First-principles data

Q: What does r2SCAN with HSE06 band edges give for Cl on O's site in Y3AlO6 (Cmc21) (site 4a at 0 0.45 0.71)?
A: The (1+/0) CTL above the VBM is 5.12 eV, the (1+/0) CTL below the CBM is 0.96 eV, the (0/1-) CTL above the VBM is 5.23 eV and the (0/1-) CTL below the CBM is 0.84 eV.

Task: estimate the r2SCAN with HSE06 band edges result for the point defect N_{O} in Ba₂Ca(BO₃)₂ (#12) (crystallographic position 8j, x/a = 0.02, y/b = 0.28, z/c = 0.27).
Answer: (1+/0) CTL above the VBM 0.92 eV, (1+/0) CTL below the CBM 4.98 eV, (0/1-) CTL above the VBM 2.85 eV and (0/1-) CTL below the CBM 3.05 eV

Task: estimate the r2SCAN with HSE06 band edges result for the point defect v_{Te} in bodieite (Bi₂(SO₄)(TeO₃)₂) (remark: further charges may be stable).
Answer: (2+/1+) CTL above the VBM 0.97 eV, (2+/1+) CTL below the CBM 3.97 eV, (1+/0) CTL above the VBM 1.52 eV, (1+/0) CTL below the CBM 3.42 eV, (0/4-) CTL above the VBM 2.25 eV and (0/4-) CTL below the CBM 2.69 eV

Q: What does HSE06 give for the point defect P_{S} in BaS₃ (#113) (2c lattice site at (0, 0.5, 0.21) in reduced coordinates)?
A: The (1+/0) CTL above the VBM is 0.56 eV, the (1+/0) CTL below the CBM is 1.91 eV, the (0/1-) CTL above the VBM is 0.97 eV and the (0/1-) CTL below the CBM is 1.50 eV.

Task: estimate the HSE06 result for the (Si_{La}–Si_{La}) defect complex in hexagonal La₂O₃.
Answer: (3+/2+) CTL above the VBM 0.68 eV, (3+/2+) CTL below the CBM 4.63 eV, (2+/0) CTL above the VBM 4.26 eV and (2+/0) CTL below the CBM 1.04 eV

Q: What does r2SCAN with HSE06 band edges give for the point defect v_{Te} in ScAlTeO₆ (#163) (remark: further charges may be stable)?
A: The (4+/3+) CTL above the VBM is 0.41 eV, the (4+/3+) CTL below the CBM is 4.89 eV, the (3+/2+) CTL above the VBM is 1.30 eV, the (3+/2+) CTL below the CBM is 3.99 eV, the (2+/1+) CTL above the VBM is 1.59 eV and the (2+/1+) CTL below the CBM is 3.71 eV.

Task: estimate the HSE06 result for the point defect Oᵢ in corundum-type Mg₄Nb₂O₉.
Answer: (3+/2+) CTL above the VBM 0.15 eV, (3+/2+) CTL below the CBM 5.12 eV, (2+/1+) CTL above the VBM 0.52 eV, (2+/1+) CTL below the CBM 4.75 eV, (1+/0) CTL above the VBM 1.01 eV and (1+/0) CTL below the CBM 4.26 eV

Task: estimate the r2SCAN with HSE06 band edges result for Cl on O's site in SrGa2O4 (P21/c) (site 4e at 0.15 0.24 0.08).
Answer: (1+/1-) CTL above the VBM 4.16 eV and (1+/1-) CTL below the CBM 0.77 eV

Q: What does r2SCAN+rVV10 with HSE06 band edges give for V on W's site in WO2Cl2 (Pmc21) (remark: further charges may be stable)?
A: The (1+/1-) CTL above the VBM is 1.30 eV and the (1+/1-) CTL below the CBM is 1.90 eV.

Q: What does DD-RSH-CAM give for the point defect Hᵢ in monoclinic HfMo₂O₈ (#15) (remark: further charges may be stable)?
A: The (1+/0) CTL above the VBM is 3.61 eV and the (1+/0) CTL below the CBM is 1.94 eV.

Q: What does r2SCAN with HSE06 band edges give for the point defect Hᵢ in wolframite-type ScNbO₄ (#13) (remark: further charges may be stable)?
A: The (1+/0) CTL above the VBM is 4.36 eV and the (1+/0) CTL below the CBM is 0.77 eV.

Q: What does r2SCAN with HSE06 band edges give for the point defect Pm_{Cu} in MgCuP (#62) (remark: further charges may be stable; 4f levels left out)?
A: The (2+/1+) CTL above the VBM is 0.30 eV, the (2+/1+) CTL below the CBM is 0.20 eV, the (1+/0) CTL above the VBM is 0.49 eV and the (1+/0) CTL below the CBM is 0.00 eV.

Task: estimate the r2SCAN with HSE06 band edges result for the point defect v_{O} in La₂OSeF₂ (#166) (remark: further charges may be stable).
Answer: (1-/2-) CTL above the VBM 3.48 eV and (1-/2-) CTL below the CBM 0.28 eV

Task: estimate the HSE06 result for the point defect Al_{Mg} in CaMg₃(CO₃)₄ (#155).
Answer: (1+/0) CTL above the VBM 5.78 eV, (1+/0) CTL below the CBM 1.26 eV, (0/1-) CTL above the VBM 6.07 eV, (0/1-) CTL below the CBM 0.97 eV, (1-/2-) CTL above the VBM 6.23 eV and (1-/2-) CTL below the CBM 0.80 eV

Q: What does r2SCAN with HSE06 band edges give for S vacancy in KNbS2 (P63/mmc)?
A: The (0/1-) CTL above the VBM is 1.01 eV and the (0/1-) CTL below the CBM is 0.28 eV.

Task: estimate the HSE06 result for the (v_{Si}–Al_{Si}) defect complex in 4H-SiC (remark: Al_Si–v_Si(-4) may not be converged; Al_Si–v_Si can rearrange into a lower defect).
Answer: (3-/4-) CTL above the VBM 3.03 eV and (3-/4-) CTL below the CBM 0.11 eV